{"compound": "Be2Zn2STe3", "space_group": "R3m, rhombohedral", "system": "strained +2.25% in shear between [11-20] and [0001]", "method": "LDA", "strain energy per atom [meV per atom]": 1.075, "σ_shear [GPa]": 0.695}